We ran r²SCAN+rVV10 on a VH₂(111) [Fm3̄m]/Cu(100) [Fm3̄m] stack, coincidence cell 2 and found that its work of separation is 2.61 J/m², its shortest distance across is 1.71 Å and its contact potential is -0.0544 eV.
We ran r²SCAN+rVV10 with HSE06 band edges on the YN(100) [Fm3̄m]/ZrO₂(100) [P4₂/nmc] heterojunction, coincidence cell 2 and found that its valence offset (film less substrate) is 2.33 eV and its conduction offset (film less substrate) is -2.30 eV.
We ran r²SCAN+rVV10 with HSE06 band edges on the LiZnN(110) [F4̄3m]/Ge(110) [Fd3̄m] heterojunction and found that its valence offset (film less substrate) is -1.40 eV and its conduction offset (film less substrate) is -0.171 eV.
When C₂V₅ (C2/c, No. 15) is calculated with r²SCAN, the bulk modulus is 264 GPa.
We ran HSE06 + SOC on the AlP–InGaP (31.25% In) heterointerface (substrate: In₀.₃₁₂₅Ga₀.₆₈₇₅P(001)) and found that its electron barrier from the first layer into the second is 0.610 eV, its hole barrier from the first layer into the second is -0.498 eV, its computed first layer's gap is 2.03 eV and its computed second layer's gap is 2.14 eV.
When a MoO₂(101̄) [P2₁/c]/CdSe(110) [F4̄3m] stack is calculated with r²SCAN+rVV10, the shortest distance across is 2.19 Å and the interface dipole is -0.123 eV.
When a TiGe₂(010) [Fddd]/W(110) [Im3̄m] stack, coincidence cell 3 is calculated with r²SCAN+rVV10, the work of separation is 4.06 J/m², the shortest distance across is 2.56 Å and the contact potential is -0.418 eV.
When a TlSe(100) [I4/mcm]/Ba₂ZnN₂(110) [I4/mmm] stack is calculated with r²SCAN+rVV10, the work of separation is 0.705 J/m², the shortest distance across is 1.93 Å and the interface dipole is 2.11 eV.
We ran r²SCAN+rVV10 on an YCuS₂(001) [Pnma]/Si(111) [Fd3̄m] stack and found that its shortest distance across is 2.21 Å.
When ScNi₂(110) [Fd3̄m] on top of CdTe(110) [F4̄3m] is calculated with r²SCAN+rVV10 with HSE06 band edges (remark: this method failed a lab check: a barrier's change between two metals on one substrate), the electron barrier is 0.117 eV and the hole barrier is 1.17 eV.
We ran r²SCAN with HSE06 band edges on the AlCr/a-HfSiO₄ interface (remark: a learned potential made the glass; doubtful) and found that its hole barrier is 4.91 eV.
When the TiS₂(0001) [P3̄m1]/SiC(110) [F4̄3m] heterojunction is calculated with r²SCAN+rVV10 with HSE06 band edges, the valence offset (film less substrate) is 1.84 eV and the conduction offset (film less substrate) is 0.226 eV.